Crystal	Case	Method	Remark	Result
hydroxylated α-cristobalite SiO2(101) (4.9 OH/nm², single silanols)	etch step (*O)3SiF + CF2(g) → (*O)2SiF-CF2-*O (CF2 inserting into the Si-O back bond), supercell cross-section 1.63 nm²	HSE06-D3(BJ)//r²SCAN+rVV10 with a ωB97M-V cluster correction	not checked against measurements	pre-reaction adsorption energy (negative = favorable) -0.40 eV; E(product) − E(separated reactants) -0.53 eV
glassy InGaZnO4	In atom (bonded to 5 O at 2.03 to 2.31 Å), quenched sample no. 2, free of defects	r²SCAN with semicore states	such values missed their lab check, which had only other elements; a learned potential made the glass	¹¹⁵In NMR quadrupolar coupling parameter C_Q -341 MHz